First-principles data

Pt3PdSrB [P6/mmm, No. 191] was studied in r²SCAN, where its electric field gradient (EFG) Vzz at palladium nuclei equals -6.40 ×10²¹ V/m², its EFG asymmetry parameter η at the Pd site equals 0.00, its magnitude of the Pd quadrupole coupling constant equals 102 MHz, its highest pure quadrupole resonance frequency of palladium equals 30.6 MHz, its electric field gradient (EFG) Vzz at boron nuclei equals -0.47 ×10²¹ V/m² and its EFG asymmetry parameter η at the B site equals 0.00.